First-principles data

rhombohedral GeSb₂Se₄ (R-3m); PET-OMAD-S (machine-learned potential) (remark: doubtful: it relaxed to a cell whose proportions differ from the given one's by over 8%); atomic volume 23.6 Å³/atom
rhombohedral TiVCN (R3m), Ti-site Nb (Nb_Ti), 1/7 substitution; PET-OMat-S (machine-learned potential); energy of substitution 1.31 eV
elemental rhodium(311) surface, d_slab = 11.4 Å; BLYP; surface energy per unit area 1.86 J/m2
Au2Pb (I41/amd), neutral Pb-on-Au antisite, under -0.8% of biaxial strain in the (001) plane, 24-atom cell; LDA; computed occupied-unoccupied gap 0.000 eV
rhombohedral ordered Sn₀.₃₇₅Si₀.₆₂₅ (R3); SCAN; computed band gap Eg 0.00 eV
tetragonal BiMgSbO₆ (P4₂nm); SevenNet-l3i5 (machine-learned potential); bulk modulus B 133 GPa
monoclinic YLa₅O₉ (Cm), O-site P (PO) (site 1 of 9), 1/18 substitution; r²SCAN (remark: doubtful: it includes the strain energy of another functional's geometry); energy of substitution 6.05 eV
VSnS4 (P2/m), sheet, 1 layer; LDA; net spin moment 0.11 μB/atom
θ-aluminum(III) oxide(100) surface (C2/m), d_slab = 17.4 Å; PBE; computed band gap Eg 4.25 eV [measured: bulk Al2O3 (θ, C2/m): band gap 7.4 eV]
AlNb₂C MAX phase (P6₃/mmc), neutral C interstitial (Cᵢ), simulation box of 32 atoms; PBE; largest displacement of a host atom 0.178 Å
RuFe (Pm-3m), (110) surface, 4.2 Å film; PBE; electron work function 4.75 eV
hexagonal Zr₅Ge₃ (P6₃/mcm); PBEsol; a 8.016 Å; unit-cell edge length c 5.552 Å [measured: a = 7.99, c = 5.59 Å (D8_8)]